Simulation summary

ωB97M-V//ωB97X-D3(BJ) predicts that the gas-phase dissociation SO2Cl⁻ → SO2 + Cl⁻ (remark: not checked against measurements) has a D(0 K) of 1.01 eV.
ωB97M-V//ωB97X-D3(BJ) predicts that the gas-phase dissociation GaCl(OiPr)⁻ → GaCl + OiPr⁻ (remark: not checked against measurements) has a D(0 K) of 2.50 eV.